compound; space group; functional; result
monoclinic CsBePuS3; P2_1/m; r²SCAN+rVV10; "sizes of spin moments (with spin-orbit coupling, Pu) 4.53 μB; net spin moment (with spin-orbit coupling) 4.85 μB per formula unit"
BiPt2Te2; P63/mmc; r²SCAN+rVV10; volume 24.1 Å³/atom
La3Pt4As4; Immm; r2SCAN meta-GGA; "reflectance (450 nm) 39 %; reflectance (550 nm) 41 %; reflectance (633 nm) 44 %; reflectance (650 nm) 44 %"
orthorhombic In3PTe3; Pmn2_1; r²SCAN+rVV10 shifted to the HSE06 gap; "calculated onset above band gap 0.77 eV; onset of direct absorption at 10 per μm 2.14 eV; direct absorption at 589 nm 9.2 per μm; efficiency of an ideal solar cell 0.5 μm thick by direct absorption 12.9 %"
Ti2TaSb; Ama2; r2SCAN meta-GGA; volume 17.9 Å³/atom
tetragonal LaZrSn; I4/mmm; r2SCAN meta-GGA; "colour CIELAB (L*) 72; colour CIELAB (a*) 3; colour CIELAB (b*) 2; colour CIELAB (C*) 4"
tetragonal YHfPd6; P4/mmm; r2SCAN meta-GGA; "interband ε2 (0.5 eV) 5.2; interband ε2 (0.75 eV) 4.6; interband ε2 (1 eV) 5.8; interband ε2 (1.25 eV) 1.7; interband ε2 (1.5 eV) 5.0; interband ε2 (2 eV) 27"
Sr2MnF6; P42/mnm; r²SCAN+U; energy of formation -3.72 eV/atom